Formula & Space group & Theory & Result \\
\hline
CScSnTi & P-3m1 & r²SCAN & EFG tensor eigenvalue V_zz for Sc 1.76 ×10²¹ V/m²; η of the EFG at Sc 0.00; size of the Sc NMR quadrupolar coupling C_Q 9.37 MHz; highest Sc NQR frequency 2.01 MHz; EFG tensor eigenvalue V_zz for Ti 1.40 ×10²¹ V/m²; η of the EFG at Ti 0.00 \\
La2MgPt3Ga4 & P-4m2 & r²SCAN & EFG tensor eigenvalue V_zz for La 9.12 ×10²¹ V/m²; η of the EFG at La 0.01; size of the La NMR quadrupolar coupling C_Q 45.4 MHz; highest La NQR frequency 9.74 MHz; EFG tensor eigenvalue V_zz for Mg -0.14 ×10²¹ V/m²; η of the EFG at Mg 0.00 \\
Al9Ni2Sr & I41/amd & r²SCAN & EFG tensor eigenvalue V_zz for Sr -1.50 ×10²¹ V/m²; η of the EFG at Sr 0.00; size of the Sr NMR quadrupolar coupling C_Q 11.0 MHz; highest Sr NQR frequency 1.84 MHz; EFG tensor eigenvalue V_zz for Ni -0.81 ×10²¹ V/m²; η of the EFG at Ni 0.35 \\
Sc3Zr3FeSb2 & P-62m & r²SCAN & EFG tensor eigenvalue V_zz for Sc -2.84 ×10²¹ V/m²; η of the EFG at Sc 0.45; size of the Sc NMR quadrupolar coupling C_Q 15.1 MHz; highest Sc NQR frequency 3.17 MHz; EFG tensor eigenvalue V_zz for Zr 2.94 ×10²¹ V/m²; η of the EFG at Zr 0.04 \\
BrMgSbSr & R-3m & r2SCAN+rVV10 & EFG tensor eigenvalue V_zz for Sr 1.99 ×10²¹ V/m²; η of the EFG at Sr 0.00; size of the Sr NMR quadrupolar coupling C_Q 14.7 MHz; highest Sr NQR frequency 2.44 MHz; EFG tensor eigenvalue V_zz for Mg 0.041 ×10²¹ V/m²; η of the EFG at Mg 0.00 \\
MnS5Sr2Zr & Cmc21 & r²SCAN & EFG tensor eigenvalue V_zz for Mn 5.75 ×10²¹ V/m²; η of the EFG at Mn 0.57; size of the Mn NMR quadrupolar coupling C_Q 45.9 MHz; highest Mn NQR frequency 13.0 MHz; EFG tensor eigenvalue V_zz for Zr -6.86 ×10²¹ V/m²; η of the EFG at Zr 0.45 \\
H8K2N4Zn & P21/c & r²SCAN & EFG tensor eigenvalue V_zz for Zn -2.24 ×10²¹ V/m²; η of the EFG at Zn 0.48; size of the Zn NMR quadrupolar coupling C_Q 6.60 MHz; highest Zn NQR frequency 1.90 MHz \\
C10H9NO4 & P-1 & r2SCAN+rVV10 & EFG tensor eigenvalue V_zz for N -2.50 ×10²¹ V/m²; η of the EFG at N 0.14; size of the N NMR quadrupolar coupling C_Q 1.23 MHz; highest N NQR frequency 0.969 MHz \\
AlPdY2 & P4/mmm & r²SCAN & EFG tensor eigenvalue V_zz for Y 0.54 ×10²¹ V/m²; η of the EFG at Y 0.00; EFG tensor eigenvalue V_zz for Pd -2.36 ×10²¹ V/m²; η of the EFG at Pd 0.00; size of the Pd NMR quadrupolar coupling C_Q 37.7 MHz; highest Pd NQR frequency 11.3 MHz \\
Cu17LaMg & R3m & r²SCAN & EFG tensor eigenvalue V_zz for La 2.81 ×10²¹ V/m²; η of the EFG at La 0.00; size of the La NMR quadrupolar coupling C_Q 14.0 MHz; highest La NQR frequency 2.99 MHz; EFG tensor eigenvalue V_zz for Mg 0.15 ×10²¹ V/m²; η of the EFG at Mg 0.00 \\
CoSn2Y6 & Imm2 & r²SCAN & EFG tensor eigenvalue V_zz for Sn 5.25 ×10²¹ V/m²; η of the EFG at Sn 0.13 \\
CdO6Sb2 & P-31m & r²SCAN & EFG tensor eigenvalue V_zz for O -10.5 ×10²¹ V/m²; η of the EFG at O 0.47; size of the O NMR quadrupolar coupling C_Q 6.48 MHz; highest O NQR frequency 1.87 MHz \\